First-principles data

Within LDA on r²SCAN+rVV10 geometries, a slab model of the tetragonal Hf0.5Zr0.5O2 (112) surface (P42/nmc, free-standing, 8 cation layers) (indexed on a 3.6 × 3.6 × 5.2 Å cell, Hf and Zr in alternate planes, 2×1 cell, bare) (remark: not checked against measurements) is found to have a bulk energy of the parent phase with respect to monoclinic P21/c bulk of 84.7 meV per cation.

Within r²SCAN+rVV10//rev-vdW-DF2, solid Ag(C10H10F7O2)(PEt3) (C10H10F7O2 has SMILES CC(C)(C)C(=O)C=C([O-])C(F)(F)C(F)(F)C(F)(F)F) (molecular crystal, space group Pbcn, 8 formula units per primitive cell) (remark: the same calculation in rev-vdW-DF2 missed its lab check on differences between like compounds) is found to have an electronic sublimation energy (no vibrational corrections) of 158.4 kJ mol⁻¹ and an enthalpy of sublimation at 298 K of 154.8 kJ mol⁻¹.

An In atom (neighbours O at 2.12, 2.13, 2.14, 2.15 and 2.31 Å; nearest metal In at 3.43 Å; 4.74 Å from the defect) at an O vacancy (charge +1; the missing O was bonded to 1 In and 2 Ga; nearest metals In at 1.5 Å, Ga at 1.8 Å, Ga at 3.5 Å, Ga at 3.5 Å and In at 3.5 Å) in amorphous In-Ga mixed oxide with a molar In-to-Ga ratio of 1:1 was studied in r2SCAN meta-GGA (remark: not checked against measurements; a learned potential made the glass; this method's Ga and In couplings were 30 to 70% too small in two measured radicals; the isotropic part lacks core polarization; this form is never the stable one in HSE06), where its isotropic hyperfine constant A_iso of ¹¹⁵In equals 48.0 MHz, its weakest principal hyperfine coupling to the indium-115 nucleus equals 45.9 MHz, its principal ¹¹⁵In hyperfine coupling constant of intermediate magnitude equals 46.4 MHz and its ¹¹⁵In hyperfine interaction along the principal axis of strongest coupling equals 51.7 MHz.

Within ωB97M-V//ωB97X-D3(BJ), the gas-phase dissociation GeF4(OH2)⁺ (in loosely held pieces) → GeF4 + H2O⁺ (remark: not checked against measurements; DFT may falsely share the charge between the ion's pieces) is found to have a ΔE of dissociation at 0 K of 0.89 eV.

Within r²SCAN ΔSCF on r²SCAN+rVV10 geometries, a C atom (bonded to 3 H and Al, and to Si of the surface) of intact adsorbed AlHMe2 on pristine p(2×2)-reconstructed Si(100) with buckled dimers (coverage 0.85 per nm²) (remark: not checked against measurements; at best metastable, as a reacted form is lower) is found to have a core-level C 1s binding-energy shift (relative to C bonded to 3 H and Al in gaseous AlHMe2) of 0.63 eV, an initial-state part of the C 1s shift (relative to C bonded to 3 H and Al in gaseous AlHMe2) of 3.00 eV and a final-state (screening) part of the C 1s shift (relative to C bonded to 3 H and Al in gaseous AlHMe2) of -2.37 eV.

tetragonal (P42/nmc) HfO2 with Y on 3.12% of the cation sites and Nb on 3.12% of the cation sites (stress-free, one quasi-random Hf30YNbO64 cell) was studied in DFT (PBEsol) (remark: not checked against measurements), where its calculated bandgap (counting any defect levels) equals 3.44 eV.

the reaction Ir(cod)(Cp)* + O* → Ir(cyclo[CCHCHCHCH])(cod)* + OH* on Ir(111) (cod: 1,5-cyclooctadiene) was studied in harmonic transition-state theory on RPBE//rev-vdW-DF2 (remark: a lower path, on which other bonds change too, may exist; only an estimate, as no saddle converged), where its lg(k_f/s⁻¹) at 200 °C, site-normalised, unit coverages equals 7.1, its lg(k_f/s⁻¹) at 300 °C, site-normalised, unit coverages equals 8.2, its lg(k_f/s⁻¹) at 400 °C, site-normalised, unit coverages equals 8.9 and its log10 k_b (s⁻¹ per site, unit coverages) at 300 °C equals -5.0.

Within r²SCAN-D4/SMD//B3LYP-D4 with no outer waters and a literature proton hydration energy, the deprotonation of [W(OH)2(H2O)4]²⁺ in water to give [W(OH)3(H2O)3]⁺ and H⁺ (remark: the same calculation in ωB97M-V/SMD missed its lab check; the method's mean absolute error on like measurements is 4.0 log units) is found to have a −log₁₀ K_a (T = 25 °C) of -3.5.

Within r²SCAN+rVV10, initially bare a-InGaZnO4 with 7.7 HF adsorbed per nm² (1.16 nm² cell) (remark: a rebuilt layer, which a real surface needn't reach; from a provisional projection; one patch of a glass that a learned potential made) is found to have an average In-O back-bond ICOHP before surface modification (bonds that stay intact, surface In that receives 1 added F) of -3.83 eV and a mean ICOHP of the intact In–O back bonds after modification, for surface In bonded to 1 added F of -3.49 eV.

Within r²SCAN+rVV10 on rescaled r²SCAN geometries, P bound to the Ti vacancy in TiSi2 (No. 70) (remark: not checked against measurements; a lower, broken-up form of the interstitial isn't counted) is found to have a log₁₀ c_v for 50% P trapping at 100 °C (c_v in vacancies per host atom) of -30.5, a log₁₀ c_v for 50% P trapping at 400 °C (c_v in vacancies per host atom) of -17.0 and a log₁₀ c_v for 50% P trapping at 800 °C (c_v in vacancies per host atom) of -10.7.

An unsupported 1.85-nm-thick nanosheet with (100) faces, made of Ag (No. 225) (9 atomic layers, 300 K, current along [001]) was studied in RPBE on rescaled r²SCAN geometries (remark: not checked against measurements), where its G_ball/W (ΔE_F = -0.2 eV) equals 18.6 G₀/nm, its G_ball/W (ΔE_F = -0.1 eV) equals 19.0 G₀/nm, its G_ball/W (ΔE_F = +0.1 eV) equals 18.6 G₀/nm and its G_ball/W (ΔE_F = +0.2 eV) equals 19.1 G₀/nm.

HfSi2 (No. 63) (stoichiometric crystal) was studied in RPBE + transition-state theory with r²SCAN vibrations (remark: the same calculation in r2SCAN missed its lab check on diffusion in compounds; a lower path may exist), where its Arrhenius activation energy of the b-axis mass-transport diffusion coefficient of complete formula units (not a tracer coefficient) at 300 °C equals 5.65 eV, its log10 D_b of whole formula units (D_b in cm²/s, net transport along b, not tracer) at 100 °C equals -75.1, its log10 D_b of whole formula units (D_b in cm²/s, net transport along b, not tracer) at 300 °C equals -48.5 and its log10 D_b of whole formula units (D_b in cm²/s, net transport along b, not tracer) at 400 °C equals -41.1.

Within r²SCAN-D4//ωB97X-D3(BJ), Br atom elimination from FeBr2(CO)2 upon gas-phase electron capture to leave the FeBr(CO)2⁻ anion (remark: not checked against measurements) is found to have a thermochemical reaction threshold ΔE(0 K) of -0.01 eV.

rutile TiO2 codoped with 1 Be_Ti and 2 Ta_Ti per 16 f.u. (lowest arrangement found, stress-free, space group Cm, the ideal rutile cell's axes a ≤ b) was studied in r²SCAN+rVV10 (remark: not checked against measurements; the rutile cell is partly reconstructed; the rutile cell can't hold a distortion that may lower it), where its lattice parameter a equals 4.597 angstrom, its b-axis lattice constant equals 4.654 angstrom, its cell parameter along the c axis equals 2.950 angstrom, its volume per formula unit equals 31.56 Å3 and its maximum deviation of the cell angles from 90° equals 0.1 °.

the gas-phase dissociative electron attachment e⁻ + AsHPh → AsH⁻ + Ph was studied in PBE0-D3(BJ)//ωB97X-D3(BJ) (remark: not checked against measurements), where its thermochemical reaction threshold ΔE(0 K) equals 2.06 eV.

Within scalar-relativistic MP2, an isolated neutral Ni–Hf atom pair (lowest electronic state found, classical scattering by the repulsive part of the potential, by centre-of-mass energy) (remark: not checked against measurements; less sure, as one determinant describes the pair poorly; far from CCSD(T), as second order isn't enough) is found to have a momentum-transfer cross section at 100 eV of 3.88 Å² and a momentum-transfer cross section at 300 eV of 2.60 Å².